First-principles data

With DFT (r2SCAN), we obtain for La2Ag4Al3Sn (P-4m2) a bulk modulus of 80 GPa. With r2SCAN+U, we obtain for NiFeGaO4 (P4122) a bulk modulus of 205 GPa. With DFT (r2SCAN), we obtain for orthorhombic GaLiSe₂ a bulk modulus of 39 GPa. Calculations on ordered TiIn₀.₅Ga₀.₅ (P4/mmm, no. 123) with DFT (r2SCAN) yield a bulk modulus of 116 GPa.